amorphous Na2Si2O5, reaction Na-O + HF → Na-F + H-O of one molecule with one Na-O bond, at one 2.24 Å bond picked as typical, with the attacked Na bonded to 5 O, and the leaving O to 1 Si and 4 Na at angles of 96°, 99°, 101° and 170° to the bond, in the product | r2SCAN+rVV10 (remark: a learned potential made the glass; other bonds change too; the molecule falls apart with no barrier; the attacked bond doesn't fully break) | attacked-Na Bader charge 0.89 e | Bader charge on the leaving O atom -1.54 e | Bader effective charge of the F atom originating from the molecule -0.84 e | atoms-in-molecules (AIM) net charge of the transferred hydrogen 0.66 e